hexagonal Ag5Sr (space group #191); PBE; mass per unit volume: 7.77 g cm⁻³; energy relative to the most stable decomposition products: -32 meV per atom; cohesive energy of the solid: 2.57 eV atom⁻¹; DOS at EF: 0.39 per eV per atom [experimental value: density = 8.16 g/cm³ (hexagonal)]
cubic Al3Mg (space group #221); r²SCAN; mass per unit volume: 2.53 g cm⁻³; energy relative to the most stable decomposition products: 18 meV per atom; cohesive energy of the solid: 3.11 eV atom⁻¹; DOS at EF: 0.33 per eV per atom
LuMgInGa (space group Pmmm); PBEsol; mass per unit volume: 7.73 g cm⁻³; DOS at EF: 0.29 per eV per atom
orthorhombic TeI3Br (space group #71); optB86b-vdW; mass per unit volume: 5.11 g cm⁻³; energy relative to the most stable decomposition products: 71 meV per atom
monoclinic germanium monoarsenide (space group #12); r²SCAN+rVV10; mass per unit volume: 5.19 g cm⁻³; energy relative to the most stable decomposition products: -12 meV per atom; cohesive energy of the solid: 3.62 eV atom⁻¹ [experimental value: density = 5.37 g/cm³ (SiAs type, directly measured density)]
tetragonal BiPd5CsS2 (space group #123); PBEsol; mass per unit volume: 8.62 g cm⁻³; DOS at EF: 0.41 per eV per atom
orthorhombic TcReMo2 (space group #40); r²SCAN; mass per unit volume: 13.00 g cm⁻³; cohesive energy of the solid: 6.23 eV atom⁻¹; DOS at EF: 0.954 per eV per atom
rhombohedral ScMg2SbO6 (space group #146); r²SCAN; mass per unit volume: 4.71 g cm⁻³; energy relative to the most stable decomposition products: -4 meV per atom; cohesive energy of the solid: 5.45 eV atom⁻¹
trigonal TcReTi (space group #164); r²SCAN; mass per unit volume: 12.48 g cm⁻³; energy relative to the most stable decomposition products: -8 meV per atom; cohesive energy of the solid: 6.62 eV atom⁻¹; DOS at EF: 0.27 per eV per atom
MgTa2O6 (space group P42/mnm); r²SCAN; mass per unit volume: 7.81 g cm⁻³; energy relative to the most stable decomposition products: 6 meV per atom; cohesive energy of the solid: 6.99 eV atom⁻¹
half-Heusler BiCuMg; r²SCAN+rVV10; mass per unit volume: 7.77 g cm⁻³; energy relative to the most stable decomposition products: 28 meV per atom; cohesive energy of the solid: 2.98 eV atom⁻¹; DOS at EF: 0.15 per eV per atom
rhombohedral diiridium trisulfide (space group #167); r²SCAN; mass per unit volume: 9.74 g cm⁻³; energy relative to the most stable decomposition products: -19 meV per atom; cohesive energy of the solid: 5.13 eV atom⁻¹ [experimental value: Ir2S3 (Pbcn): density = 10.2 g/cm³, cohesive energy = 5.06 eV per atom]
NiAs-type TiSb (space group P63/mmc); r²SCAN; mass per unit volume: 6.39 g cm⁻³; energy relative to the most stable decomposition products: -53 meV per atom; cohesive energy of the solid: 4.18 eV atom⁻¹
monoclinic V2TiUO10 (space group #15); r²SCAN; mass per unit volume: 5.26 g cm⁻³; energy relative to the most stable decomposition products: -6 meV per atom; cohesive energy of the solid: 6.33 eV atom⁻¹
cubic AgSrH3 (space group #221); r²SCAN; mass per unit volume: 5.27 g cm⁻³; energy relative to the most stable decomposition products: 111 meV per atom; cohesive energy of the solid: 2.62 eV atom⁻¹; DOS at EF: 0.04 per eV per atom
monoclinic bismuth selenide iodide (space group #11); r²SCAN+rVV10; mass per unit volume: 6.35 g cm⁻³; energy relative to the most stable decomposition products: 27 meV per atom; cohesive energy of the solid: 2.70 eV atom⁻¹ [experimental value: BiSeI (Pnma): density = 7.16 g/cm³ (298 K, X-ray)]